Within HSE06 hybrid DFT, LaGaTe$_2$ (P2$_1$/m, no. 11) is found to have a calculated least direct gap of 1.57 eV, a calculated band gap with spin-orbit coupling of 1.44 eV and a calculated least direct gap with spin-orbit coupling of 1.49 eV.
Within r2SCAN meta-GGA, Ni$_2$RhCu (P4/mmm, no. 123) is found to have a bulk modulus of 210 GPa.